Simulation summary

r2SCAN gives cubic niobium monocarbide a formation enthalpy of -0.6 eV per atom. Measurements on it find a formation enthalpy of -33.6 kcal/mol, or -0.729 eV/atom (cubic). r2SCAN predicts that U2OsAl3 (P63/mmc) has a maximum local moment m_max of 2.40 Bohr magnetons, a volume magnetization μ0M of 0.59 T, a magnitude of the spin polarisation of the Fermi-level density of states of 73 % and an energy of the lowest non-ferromagnetic order relative to the ferromagnetic state of 21 meV per magnetic atom. r2SCAN gives TiReP (P-62m) a net magnetic moment μ of 0.0 Bohr magnetons per atom. learned potential, on a structure that it relaxed and DFT didn't predicts that a (131)-oriented NdNiGa2 surface (Cmmm) has a MLIP adsorption energy E_ads of H at the MLIP-relaxed geometry of -0.53 eV, a CH3 adsorption energy from relaxation with a machine-learned potential of 0.24 eV and a MLP-predicted Ead of H minus that of CH3 on the MLP-relaxed structure of -0.78 eV. r2SCAN gives cesium hexafluoroantimonate (R-3) a net magnetic moment μ of 0.0 Bohr magnetons per atom. r2SCAN+rVV10 gives sodium cerate (C2/m) an EST (hole) of 0.45 eV and an energy of the self-trapped hole level above the valence band maximum of 1.20 eV. r2SCAN predicts that the (112) surface of LaPt2Si2 (P4/nmm) has a workfunction of 3.8 eV. PBE bands corrected to HSE06 with PBE electron-phonon scattering, in energy-diffusion and device equations predicts that 12 µm of 3C-BP, doped to 2e15 cm⁻³ has a breakdown voltage (BV) of 603 V and a peak breakdown field of 0.734 MV/cm. Our DFT code (r2SCAN) gives WS2 containing 10^17.3 Nb atoms/cm³, grown at 900 °C and anion richness 0 (0 = anion-poor, 1 = anion-rich) a common logarithm of the number of holes per cubic centimeter of 17.03 and a supersaturation Δμ of -1.10 eV. r2SCAN+rVV10 predicts that the (001) surface of CsMgPt5Bi2 (Amm2) has an E_surf of 0.2 J/m². r2SCAN predicts that rhombohedral holmium oxyfluoride (remark: 4f moments left out) has a net magnetic moment μ of 0.0 Bohr magnetons per atom. HSE06 gives TlCuBeSe2 (Pmc21) a calculated min. direct gap of 1.69 eV. r2SCAN+rVV10 predicts that TlBiO2 (P2/c) has a density ρ of 9.27 g/cc and a cohesive energy per atom of 3.73 eV per atom. RPBE gives Os/Ru(0001) (ε = +2%, T = 275 °C, p = 10000 Pa) (remark: counted from water less hydrogen) a ΔE_O of -0.21 eV. r2SCAN gives CaNd2Pd2 (C2/m) (remark: 4f moments left out) a net magnetic moment μ of 0.0 Bohr magnetons per atom. r2SCAN predicts that BaPt3 (I41/amd) has an atomic volume of 22 A^3/atom. r2SCAN gives a (001)-oriented SrTa4W3As2 surface (P4/mmm) an E_surf of 0.4 J/m². HSE06 gives Tl2CdCl4 (P21) a calculated bandgap energy of 4.4 eV. DD-r2SCANH with spin-orbit coupling predicts that CuGaCl4 (P-43n) has a calculated bandgap energy of 6.5 eV. PBE predicts that K2Zr3Se6 (C2/m) has a formation enthalpy of -1.4 eV per atom. r2SCAN+rVV10 predicts that Na2SnS3 (C2/m) has a density ρ of 3.46 g/cc, an E_hull (compound itself excluded from the hull) of -56 meV per atom and a cohesive energy per atom of 3.55 eV per atom. Measurements on Na2SnS3 (α (low-temperature), monoclinic, C2/c) find a density of 3.43 g/cm³ (calculated from X-ray cell). r2SCAN+rVV10 gives vacancy-ordered double perovskite cesium tellurium iodide a formation enthalpy of -1.0 eV per atom. VASP (PBE) predicts that 1.5 µm of AlGa3As4, doped to 1e15 cm⁻³ has a breakdown voltage (BV) of 40.9 V, a log₁₀ J_tun at breakdown of -3.47 A/cm², a v_drift of electrons at breakdown of 0.552 10⁷ cm/s and an electric field at αp = 10⁴ cm⁻¹ of 0.281 MV/cm. HSE06 gives Li6SnGe2O9 (C2/m) a calculated bandgap energy of 5.8 eV. r2SCAN gives FeSn2 (I4/mcm) a net magnetic moment μ of 0.0 Bohr magnetons per atom. VASP (PBEsol with hybrid band edges) gives SnSe containing 10^18.8 Na atoms/cm³, grown at 340 °C and anion richness 1 (0 = anion-poor, 1 = anion-rich) (remark: in holes, at the solubility limit) a log10 of the doping limit in cm⁻³ of 19.58. r2SCAN+U ΔSCF, scaled to measurement gives monticellite (calcium magnesium orthosilicate) (Pnma) (site: Mg) an estimated energy of the first 4f–5d absorption band of Eu²⁺ of 2.05 eV. r2SCAN predicts that SmPd2Au3 (Imm2) (remark: 4f moments left out) has a net magnetic moment μ of 0.0 Bohr magnetons per atom. BEEF-vdW predicts that DyZrGa6 (Fm-3m) has an atomic volume of 19 A^3/atom. r2SCAN gives PuHfNi2 (Amm2) a maximum local moment m_max of 4.47 Bohr magnetons, a volume magnetization μ0M of 0.00 T, a magnitude of the spin polarisation of the Fermi-level density of states of 0.0 % and an energy of the lowest non-ferromagnetic order relative to the ferromagnetic state of -7 meV per magnetic atom. Our DFT code (PBEsol) predicts that SiO2: α-quartz with 1 Al, 1 C and 3 H added, and 2 Si removed, in charge state −1, structure 7ea92b has an energy change from the start of -0.38 eV. VASP (PBE, half hole) predicts that the F–Si–CH2–Si(NH)(O)–H dimer model subjected to +2% strain has a ΔBE(N 1s) of -0.62 eV and a Si 2p binding energy shift of the right atom of 2.30 eV.